DFT results

orthorhombic tritantalum pentanitride, iridium dopant on a tantalum site (IrTa), 8f position, CN = 6 (N), average neighbour distance 2.09 Å
functional: DD-RSH-CAM
shortest Ir–N bond length, q = -2: 2.07 Å
displacement of Ir from the lattice site in charge state -2: 0.10 Å

clean (001)-oriented C54 TiSi2 surface, Cl atom (in CH3AlCl2; bonded to Al, and to Ti of the surface; one of 2 alike) of reacted AlMeCl2 (inserted into a surface bond), adsorption density 0.64 nm⁻²
functional: r²SCAN ΔSCF on r²SCAN+rVV10 geometries
remark: its lab check passed, but had no case like this; the thin slab distorts; the surface is metastable, as it has a lower form; other products may be lower
Cl 2p3/2 binding energy (referenced to the Fermi level, calibrated to one measured line): 199.20 eV